Calculated properties

pristine Ru(0001), bis(ethylcyclopentadienyl)ruthenium adsorbed on a full inhibitor layer of acetone (bound by acetone → C3H5O* + ½ H2; 4.4 per nm²), less one molecule per cell,, 1.57 nm² supercell
functional: rev-vdW-DF2//r²SCAN+rVV10
remark: not checked against measurements
molecular adsorption energy (negative if bound): -0.99 eV

pristine W(110), (cyclopentadienyl)tris(dimethylamido)zirconium adsorbed on a full inhibitor layer of aniline (bound by aniline → C6H6N* + ½ H2; 2.7 per nm²), 1.48 nm² supercell
functional: rev-vdW-DF2//r²SCAN+rVV10
remark: not checked against measurements
molecular adsorption energy (negative if bound): -0.89 eV

bare TiN(100) surface, H2 adsorbed on a full inhibitor layer of butylamine (bound by BuNH2 → C4H10N* + ½ H2; 5.6 per nm²), 1.78 nm² supercell
functional: r²SCAN+rVV10
remark: this method missed its lab check on layers' densities and losses
molecular adsorption energy (negative if bound): -0.10 eV

a-HfO₂ slab with 6.7 surface OH per nm², HfCl4 adsorbed on a full inhibitor layer of acetylacetone (enol) (bound by Hacac + OH* → C5H7O2* + H2O; 3.3 per nm²), less one molecule per cell,, 1.19 nm² supercell
functional: HSE06-D3(BJ)//r²SCAN+rVV10
remark: not checked against measurements; one patch of a glass that a learned potential made
molecular adsorption energy (negative if bound): -1.52 eV